Calculations on a neutral Si vacancy (site 2 of 3) in Si3CGe2 (Cm) (36-atom cell) with r2SCAN yield an average DOS within approximately ±0.4 eV of the Fermi level of 0.108 states/eV per atom. Calculations on a neutral missing Rh atom in CaRhCu4 intermetallic (F-43m) (24 atoms/cell) with HSE06 yield an average DOS within approximately ±0.4 eV of the Fermi level of 0.304 states/eV per atom. With PBEsol, we obtain for InGa3As2Sb2 (Pmm2) an average DOS within approximately ±0.4 eV of the Fermi level of 0.047 states/eV per atom. With v2-sregTM, we obtain for a neutral Pt vacancy (4-fold site) in LaPt2AlSi (P4/nmm) (40-atom cell) an average DOS within approximately ±0.4 eV of the Fermi level of 0.652 states/eV per atom. Calculations on the nickel palladium boride NiPd7B4 (Cm) with PBEsol yield an average DOS within approximately ±0.4 eV of the Fermi level of 0.284 states/eV per atom. Calculations on Ni5As2 (Ibam) with PBEsol yield an average DOS within approximately ±0.4 eV of the Fermi level of 0.666 states/eV per atom. With HSE06, we obtain for an Au-for-Zn substitution in yttrium palladium zinc silicide Y2Pd4ZnSi3 (P-4m2) (substituted fraction x = 1/4) an average DOS within approximately ±0.4 eV of the Fermi level of 0.434 states/eV per atom. Calculations on Ca4Au6In2Al7Ga (I-42m) with r2SCAN yield an average DOS within approximately ±0.4 eV of the Fermi level of 0.380 states/eV per atom and a Ca2Au3InGa4–Ca2Au3InAl4 mixing energy (P-4m2 endmembers as reference) of 7.720 meV atom⁻¹.